Simulation summary

Q: What does rev-vdW-DF2 give for the band of the Si-O stretch of OH bonded to Hf and Si (one mode per cell) at the reacting site before the step O-HfCl3* + glycol → O-HfCl2(OCH2CH2OH)* + HCl (earlier: HfCl4 binds at O-H and loses Cl as HCl) on α-cristobalite SiO2(101) with 4.9 single silanols per nm² (1.6 nm² cell) (remark: not checked against measurements; less sure, as it couples to atoms that were held)?
A: The infrared intensity I⊥ (per cell, field perpendicular to the surface plane) is 28 km/mol.

Task: estimate the r2SCAN+rVV10 result for the reaction Sc-O + HF → Sc-F + H-O of one molecule with one Sc-O bond in Sc2O3 (amorphous) (at one 2.11 Å bond picked for a low product, with the attacked Sc bonded to 6 O, and the leaving O to 4 Sc at angles of 101°, 104° and 113° to the bond, in the product) (remark: a learned potential made the glass; other bonds change too; the molecule falls apart with no barrier; the attacked bond doesn't fully break).
Answer: distance between the attacked Sc and the leaving O 2.23 Å, distance between the attacked Sc and the F of the molecule 2.08 Å, distance between the attacking molecule's fluorine and the transferring hydrogen 3.53 Å and O(leaving)–H(transferred) distance 1.04 Å

Task: estimate the DD-PBE0 on HSE06 geometries result for an yttrium-for-hafnium substitution paired with an yttrium-for-hafnium substitution (Y_Hf–Y_Hf) in zircon-type hafnium silicate (charge 0, spin 1, about C2h symmetry, nucleus: O with 1 Si at 1.59 Å, 1 Hf at 2.10 Å and 1 Y at 2.36 Å, 2.49 Å from the atom with the most spin, mean of 2 alike).
Answer: a_iso(¹⁷O) -0.12 MHz, ¹⁷O anisotropic HFCC A_aniso (A∥ = A_iso + 2A_aniso) -1.89 MHz, ¹⁷O quadrupolar coupling constant CQ -3.16 MHz and spin density integrated over the atom's Voronoi cell 0.021 electrons

Task: estimate the DFT-HSE06 result for a hafnium-for-aluminum substitution paired with a zinc-for-aluminum substitution (Hf_Al–Zn_Al) in wurtzite aluminum nitride (P6_3mc) (charge +1, spin 1/2, about Cs symmetry, nucleus: Al with 4 N at 1.87 to 1.90 Å, 1.9 Å from the atom with the most spin) (remark: the isotropic part lacks core polarization).
Answer: isotropic ²⁷Al HFCC -24.7 MHz and axial part b of the aluminum-27 hyperfine interaction (A∥ = A_iso + 2b) 1.09 MHz

Q: What does transition-state theory on r2SCAN+rVV10 give for a single Ir atom adsorbed at the B step edge (triangular microfacet) of Au(111) (remark: this method missed its lab check on barriers; the adatom is metastable, as it's lower once it enters or rearranges the surface; functionals disagree on its spin; the prefactor is assumed, and may be tenfold off; only a scale, as the barrier is under 3 kT)?
A: The single-path rate of adatom descent at the step via atomic exchange at 25 °C is 5.8e+11 s⁻¹, the single-path rate of adatom descent at the step via atomic exchange at 100 °C is 7.5e+11 s⁻¹, the single-path rate of adatom descent at the step via atomic exchange at 250 °C is 1e+12 s⁻¹ and the single-path rate of adatom descent at the step via atomic exchange at 400 °C is 1.2e+12 s⁻¹.

Q: What does DFT-r2SCAN give for As on Al's site near the interface of Al2O3 on cation-terminated In0.5Ga0.5As(001) (2.1 Å into the amorphous Al2O3 from interface 1, the upper cation-terminated (001) face of In0.5Ga0.5As against Al2O3, at a site bonded to 6 O) (remark: one site in one model; one charge is only metastable; includes a wider rearrangement of the stack; not converged with the cell's size; the same calculation in HSE06 missed its lab check)?
A: The ε(+2/0) − E_VBM, In0.5Ga0.5As is -0.38 eV and the ε(+1/0) − E_VBM, In0.5Ga0.5As is -1.09 eV.

Task: estimate the LAK on r2SCAN geometries result for an O atom (bonded to 3 In and 1 Zn; 3.29 Å from the defect) at interstitial H (charge -1; as H on metal; nearest metals Zn at 1.6 Å, Zn at 1.8 Å, Zn at 3.0 Å, Zn at 3.6 Å and Ga at 3.7 Å) in amorphous In-Ga-Zn oxide (In:Ga:Zn = 3:1:2) (remark: such values missed their lab check; a learned potential made the glass; usually not the lowest form at this charge; includes a lasting rearrangement of the glass).
Answer: ¹⁷O quadrupole coupling constant (C_Q) -1.28 MHz

Q: What does RPBE//rev-vdW-DF2 give for the reaction Zn(C2H5)2(g) + 1/4 [CuCl]4(g) → Cu(s) + Zn(C2H5)Cl(g) + 1/2 C2H4(g) + 1/2 C2H6(g) (remark: this method missed its lab check, putting depositions too far uphill)?
A: The ΔEel for the reaction is -0.93 eV, the Gibbs reaction energy at 200 °C, all gases at 1 bar each is -1.38 eV, the Gibbs reaction energy at 300 °C, all gases at 1 bar each is -1.47 eV and the Gibbs reaction energy at 400 °C, all gases at 1 bar each is -1.55 eV.

Q: What does HSE06 (relaxed in HSE06) give for a-In-Ga-O (In:Ga = 1:5) containing an O_i defect (at the position where it settles into a peroxide moiety at charge 0, one O bridging Ga atoms at 2.00 and 2.09 Å, the other bridging Ga atoms at 1.87 and 1.99 Å) (remark: a learned potential made the glass; not checked against measurements, and a related check on crystals missed; one site in one model)?
A: The (−1/−2) thermodynamic transition level below the conduction band edge is 1.94 eV and the (−1/−2) thermodynamic transition level above the valence band edge is 1.29 eV.

Task: estimate the ωB97X-D3(BJ) result for gaseous Fe(cod)⁻ (quartet, anion of: (1,5-cyclooctadiene)iron) (remark: a ground state's spin is unsure; more diffuse functions might bind the anion more).
Answer: Fe partial atomic charge (Hirshfeld) -0.28 e, Hirshfeld charge of 1,5-cyclooctadiene (cod) -0.72 e, Hirshfeld ρs(Fe) 3.45 and Hirshfeld spin population on the 1,5-cyclooctadiene ligand -0.46

Task: estimate the DFT-r2SCAN result for an O-vacancy defect with NH added, near the a-La2O3/a-SiO2 heterointerface (1.8 Å deep in a-La2O3, measured from interface 1) (remark: one site in one model; the passivant doesn't stay bonded at the defect; includes a wider rearrangement of the stack; an unsure charge correction; the same calculation in HSE06 missed its lab check).
Answer: thermodynamic charge-state transition energy (+6/+4) measured from the valence band top of amorphous La2O3 1.15 eV and thermodynamic charge-state transition energy (+4/0) measured from the valence band top of amorphous La2O3 1.51 eV

Q: What does DFT-r2SCAN give for an In atom (with a share of the trapped electrons; neighbours O at 2.11, 2.19 and 2.24 Å; nearest metal Ga at 2.62 Å; 1.77 Å from the defect) at an O vacancy holding one H (charge -1; as H on metal; the missing O was bonded to 2 In and 1 Ga; nearest metals Ga at 1.5 Å, In at 1.8 Å, In at 2.3 Å, Ga at 3.0 Å and Ga at 3.3 Å) in non-crystalline In-Ga oxide of metal composition In:Ga = 1:1 (remark: a learned potential made the glass; it may ionize in a larger cell; metals trap two of the electrons, and in HSE06 such forms are almost never as stable as charge +1)?
A: The ns(defect) − ns(no defect) within the same atom's sphere is 0.18.

Task: estimate the optB88-vdW//rev-vdW-DF2 result for atomic H adsorbed on Al/Ir-terminated IrAl(110) precovered with 7.8 Cl per nm² (1.02 nm² cell) (remark: the same calculation in rev-vdW-DF2 missed its lab check on clean surfaces).
Answer: formation energy referenced to gas-phase H2 -0.22 eV and ΔΔE_ads vs. clean surface (positive = weaker binding) 0.36 eV

Q: What does rev-vdW-DF2//r2SCAN+rVV10 give for the reaction Al* + 3 HCl(g) + en(g) → Al vacancy holding 3 H + AlCl3(en)(g) (en = ethylenediamine) at a top Al atom (originally bonded to 3 O) on clean α-Al2O3(0001) (lateral cell area of 1.37 nm²) (remark: not checked against measurements)?
A: The ΔE_rxn per atom removed (overall reaction) is -3.09 eV.

Task: estimate the PBEsol ΔSCF on r2SCAN+rVV10 geometries result for a Cl atom (bonded to Al; accepting 2 H bonds from N) of intact adsorbed AlMe2Cl on fully NH-covered TiN(111), with NH on the N sites that continue the bulk lattice (surface concentration Γ = 1.08 nm⁻²) (remark: its lab check passed, but had no case like this; an idealized termination; a bond of the surface opens; the hole is probably overscreened in this small cell).
Answer: Cl 2p3/2 BE (vs. EF, one-point calibration to experiment) 198.82 eV

Task: estimate the DFT-HSE06 result for a bismuth-for-antimony substitution (Bi_Sb) in B3 aluminum antimonide (Δμi = 0 for all elements, relative to the elemental phases) (remark: not checked against measurements).
Answer: defect formation energy at mid-gap 0.54 eV, stable charge state q at midgap EF 0.00 e and E_form at the VBM (q = 0) 0.54 eV

Task: estimate the r2SCAN + T-matrix and Boltzmann transport result for a boron-for-hafnium substitution (B_Hf) in monoclinic hafnium oxide (P2_1/c) (q = +3, B off its site (vacancy plus neighbouring interstitial), free-carrier scattering excluded, defect density 1×10²⁰ cm⁻³, lattice axes a < b < c) (remark: this method missed its lab check on dopants that give free carriers; the defect's scattering is probably a little low; the host's anharmonic force constants fit less well than usual).
Answer: κL along a at 300 K 9.31 W/m·K, lattice contribution to the thermal conductivity along [010] at 300 K 9.80 W/m·K and lattice contribution to the thermal conductivity normal to both the a and b axes at 300 K 8.04 W/m·K

Task: estimate the harmonic transition-state theory on RPBE//rev-vdW-DF2 result for HCOOH* → HCO* + OH* on CH2CHCH2/Mo(321) (CH2CHCH2 precoverage = 2.7 nm⁻²) (simulation cell of 1.11 nm² in the surface plane) (remark: any barrier to entering the layer is left out).
Answer: base-10 logarithm of the reaction probability per incident gas molecule at 300 °C, if not blocked by the layer -3.9

Q: What does LAK on r2SCAN geometries give for ZnTe:Na (F-43m, [Na] = 1.1×10²¹ cm⁻³, 6.25% of the Zn sublattice) (neutral dopants in a periodic supercell, lattice constants fixed at the undoped r2SCAN+rVV10 values, without SOC) (remark: not checked against measurements)?
A: The L-valley energy relative to the conduction band minimum in the undoped host is 0.256 eV and the change in L-valley energy upon doping, measured from the conduction band edge is -0.005 eV.

Task: estimate the ωB97X-D3(BJ) result for the gas-phase oxygen transfer IrCl(CO)3 + N2O → IrOCl(CO)3 + N2.
Answer: atomic charge of Ir in the first reactant from Hirshfeld population analysis 0.00 e, d(N–O) of the reacting bond in the second reactant 1.18 Å, Mayer bond order in reactant 2 of the N–O bond involved in the reaction 1.74 and Hirshfeld atomic charge of N at the reaction center in reactant 2 0.22 e

Q: What does HSE06-D3(BJ)//r2SCAN+rVV10 give for the reaction Zr* + 4 F* + 4 Ga(NMe2)3(g) → Zr(NMe2)4(g) + 4 GaF(NMe2)2(g) at the added Zr atom (originally bonded to 6 F) on β-ZrF4(100) plus one ZrF4 formula unit (lateral cell area of 1.54 nm²) (remark: r2SCAN+rVV10 missed its lab check on which materials etch)?
A: The ΔE_rxn per atom removed (overall reaction) is 3.53 eV.

Q: What does rev-vdW-DF2 give for an ordered monolayer of the alcohol C18H38O (R-OH → RO* + ½ H2, R = octadecyl) on unmodified tantalum (110) (grafting density 5.21 molecules/nm², 2 per simulation cell) (remark: this kind of calculation missed its lab check; such changes were mostly too negative)?
A: The change in work function after coating (Δφ) is -2.53 eV.

Task: estimate the DFT-HSE06 result for Hf on Ga's site in GaAlSb2 (P-4m2) (an ordered alloy, with the pure elements as reservoirs) (remark: a hybrid suits this metal reservoir poorly; not checked against measurements).
Answer: defect formation energy at mid-gap 1.42 eV, stable charge state q at midgap EF 1 e, E_form at the VBM (q = +1) 0.87 eV and E_form at the VBM (q = 0) 1.67 eV

Task: estimate the RPBE at r2SCAN's lattice result for Li on Ga's site next to N on O's site in β-Ga2O3 (C2/m) (charge +2, at a 3-fold site of O and a 4-fold site of Ga, C1 symmetry, local vibrational mode: the 3rd highest of 3) (remark: its lab check passed, but had no case like this; may lie within the host's longitudinal optical band).
Answer: ω_harm (80-site cell, 1 k-point) 802 cm⁻¹

Q: What does HSE06 on r2SCAN geometries give for an O atom (bonded to 3 In; 1.60 Å from the defect) at interstitial H (charge -1; as a hydroxyl; nearest metals Zn at 2.3 Å, In at 2.4 Å, In at 2.5 Å, In at 3.0 Å and In at 3.2 Å) in a-In–Ga–Zn–O with cation ratio In:Ga:Zn = 3:1:1 (remark: such values missed their lab check; a learned potential made the glass; it may ionize in a larger cell; metals trap two of the electrons, and in HSE06 such forms are almost never as stable as charge +1)?
A: The ¹⁷O quadrupole coupling constant (C_Q) is 4.63 MHz.

Q: What does HSE06 ΔSCF on r2SCAN geometries give for a magnesium-for-gallium substitution paired with a sulfur-for-nitrogen substitution (Mg_Ga–S_N) in wurtzite gallium nitride (P6_3mc) (charge 0, atom: S with 3 Ga at 2.23 to 2.24 Å and 1 Mg at 2.36 Å, part of the defect) (remark: such values missed their lab check, which had only other elements)?
A: The S 2p core-level shift with respect to S_N in the +1 charge state is -0.75 eV.

Q: What does r2SCAN+rVV10 give for the band of the Ga-O stretch of O bonded to Ga and W (one mode per cell) at the reacting site before the step O-WF5* + H2O → O-WF4(OH)* + HF (earlier: WF6 binds at O-H and loses F as HF) on OH-terminated amorphous InGaZnO4 (6.9 OH nm⁻²) (lateral cell size 1.2 nm²) (remark: such values missed their lab check in r2SCAN+rVV10; one small patch, and a learned potential made the glass; less sure, as it couples to atoms that were held)?
A: The harmonic frequency ω is 460 cm⁻¹ and the harmonic frequency with H replaced by D is 460 cm⁻¹.

Task: estimate the optB88-vdW//rev-vdW-DF2 result for the reaction NH3* + F* → NH2* + HF* on Ir(100) (remark: the same calculation in rev-vdW-DF2 missed its lab check; a lower minimum lies just before the saddle).
Answer: E_act vs. separately adsorbed reactants 0.84 eV

Task: estimate the ωB97X-D3(BJ) result for gaseous Mo(cyclo[CH2CHCHCHCHCHCH])(Si(OSiH3)3)(CH3)(CO)2.
Answer: dipole moment μ 4.49 D

Task: estimate the B3LYP-D4/C-PCM result for the second transition state in the aqueous cleavage of the Ta-O bond of TaO(OH)2-OTaO(OH)2 (a cluster model of Ta2O5) by HF2⁻ (6 further explicit waters, etchant at 1 mol/L, a path on which the metal first binds the new group; at this point: Ta-F forms and 2 H transfers).
Answer: Ta(central)–O(leaving) bond length 1.930 Å, absolute value of the imaginary frequency 68 cm⁻¹, Ta-F distance (forming bond) 3.203 Å and ∠(incoming group···central atom–leaving group) 72 degrees

Task: estimate the one-shot HSE06 on r2SCAN+rVV10 orbitals and geometries result for a freestanding anatase (I41/amd) TiO2 (101) slab with 6 cation layers ((2×1) slab cell, clean, 2 Y-for-Ti substitution and 1 V_O per 39 Å² surface unit cell, dopants in the surface cation plane) (remark: not checked against measurements; the k-mesh can miss a band edge).
Answer: ionization energy (IE) on the side nearer the dopant atoms 7.12 eV and ionization energy (IE) on the side opposite the dopants 8.39 eV

Task: estimate the DFT-r2SCAN result for Ir migration by the vacancy mechanism in MoC (P-6m2) (on C's site, paired with a vacancy of C).
Answer: q_Bader(Ir) at the transition state -0.52 e, m_Ir at the TS 0 Bohr magnetons, defect relaxation volume in the saddle-point configuration 16.3 Å^3, d_min(Ir-C) at the TS 2.10 Å and d_min(Ir-Mo) at the TS 2.28 Å